Simulation summary

1. alpha-Al2O3 in R-3c, Ag on Al's site, charge +1, spin 1/2, about C1 symmetry, nucleus: O with 3 Al at 1.86 to 1.99 Å and 1 Ag at 1.96 Å, 1.96 Å from the atom with the most spin: HSE ¹⁷O hyperfine coupling (A_xx + A_yy + A_zz)/3 -9.80 MHz, anisotropic part b of the ¹⁷O hyperfine interaction (A∥ = a_iso + 2b) -4.81 MHz, ¹⁷O nuclear quadrupole coupling e²Qq/h -7.76 MHz, η_Q 0.41, spin density integrated over the atom's Voronoi cell 0.022 electrons, spin-up minus spin-down s occupation in the atom's PAW sphere 0.001 electrons
2. monoclinic HfO2 in P2_1/c, pair made of Lu on the Hf site and Zr on the Hf site (Lu_{Hf}–Zr_{Hf}), charge +1, spin 1, about C1 symmetry, nucleus: O with 3 Hf at 2.04 to 2.17 Å, 2.61 Å from the atom with the most spin: r2SCAN on HSE06 geometries (remark: in a test radical the isotropic part was over 25% off the all-electron value) ¹⁷O hyperfine coupling (A_xx + A_yy + A_zz)/3 -11.4 MHz, anisotropic part b of the ¹⁷O hyperfine interaction (A∥ = a_iso + 2b) -11.2 MHz
3. m-O2Zr, Mo on the Zr site (Mo_{Zr}), charge +1, spin 1/2, about C1 symmetry, nucleus: O with 3 Zr at 2.17 to 2.29 Å, 1 Mo at 2.19 Å and 1 O at 2.43 Å, 2.19 Å from the atom with the most spin: DD-PBE0 on HSE06 geometries ¹⁷O hyperfine coupling (A_xx + A_yy + A_zz)/3 1.66 MHz, anisotropic part b of the ¹⁷O hyperfine interaction (A∥ = a_iso + 2b) -2.38 MHz, ¹⁷O nuclear quadrupole coupling e²Qq/h -1.99 MHz, spin density integrated over the atom's Voronoi cell 0.008 electrons